Calculated properties

| formula | symmetry | case | expt. | theory | cell length a [Å] | lattice parameter c [Å] | D_calc [g/cm3] | nearest-neighbor distance averaged over all atoms [Å] | shortest bond length from O to its first coordination sphere [Å] | largest O–ligand distance in the first coordination shell [Å] |
|---|---|---|---|---|---|---|---|---|---|---|
| LuTaO₄ (lutetium tantalate) | P-4m2 | under 3 GPa pressure | LuTaO4 (phase not stated) at ambient pressure: density = 9.75 g/cm³ | DFT (PBEsol) | 3.514 | 5.189 | 10.88 | 2.066 | 2.011 | 2.522 |